Computed values

crystal, space group, case, theory, average volume per atom [Å3/atom]
BiGe2Sb3Te8, R3m, -0.75% biaxial strain in the (0001) plane, optB88-vdW, 33.3